When orthorhombic HgSeTe3Zn3 (space group Amm2) is calculated with DFT (r2SCAN), the hole mass (harmonic mean over directions) is 0.171 m_e.

We ran hybrid DFT (HSE06) on CoSnCl6 (space group R-3) and found that its hole mass (harmonic mean over directions) is 3.400 m_e and its largest spin moment on one atom is 2.651 μB.

We ran DFT (r2SCAN) on orthorhombic AgCl3Li2 (space group Immm) and found that its hole mass (harmonic mean over directions) is 1.414 m_e.

When monoclinic Cd2Cl8PdRb2 (space group C2/m) is calculated with r²SCAN+D3(BJ)-ATM (remark: doubtful), the hole mass (harmonic mean over directions) is 3.674 m_e.

We ran DFT (r2SCAN) on Cs2K2OBr2 (space group I4/mmm) (remark: doubtful) and found that its hole mass (harmonic mean over directions) is 1.865 m_e.

When tetragonal P4SiSnZn2 (space group I-4) is calculated with BLYP, the hole mass (harmonic mean over directions) is 0.193 m_e.

When trigonal IO6PbSc (space group P312) is calculated with MS1, the hole mass (harmonic mean over directions) is 0.662 m_e.

We ran DFT-PBEsol on MgLi2SnSe4 (space group I-4) and found that its hole mass (harmonic mean over directions) is 0.509 m_e, its shear modulus (Hill average) is 11.98 GPa, its Young's modulus (Hill average) is 31.97 GPa, its elastic constant C11 is 40.31 GPa, its elastic constant C12 is 25.15 GPa and its elastic constant C13 is 28.89 GPa.

We ran hybrid DFT (HSE06) on KBr2Cl (space group R-3m) (remark: doubtful) and found that its hole mass (harmonic mean over directions) is 2.264 m_e.

We ran SOGGA on Ba2Ca2As2O (space group I4/mmm) and found that its hole mass (harmonic mean over directions) is 0.179 m_e.

We ran DFT (r2SCAN) on Li4CuNI2 (space group Immm) (remark: doubtful) and found that its hole mass (harmonic mean over directions) is 1.228 m_e.

We ran DFT (r2SCAN) on cubic As4HfRh4Ti3 (space group P-43m) and found that its hole mass (harmonic mean over directions) is 0.475 m_e, its highest zone-centre vibration of the computed cell is 278.8 cm⁻¹ and its energy of mixing from TiRhAs and HfRhAs in the F-43m structure is 6.722 meV/atom.

When tetragonal Hg2MgPbTe4 (space group I-4) is calculated with DFT (r2SCAN), the hole mass (harmonic mean over directions) is 0.796 m_e.

We ran DFT (r2SCAN) on monoclinic Al2AsCd4N8P (space group Pm) (remark: doubtful) and found that its hole mass (harmonic mean over directions) is 1.421 m_e.

When monoclinic AlCu3In2O6 (space group C2/m) is calculated with SG4 (remark: doubtful), the hole mass (harmonic mean over directions) is 6.006 m_e.

We ran DFT-PBEsol on monoclinic Br2ClHRb4 (space group P2/m) (remark: doubtful) and found that its hole mass (harmonic mean over directions) is 4.029 m_e.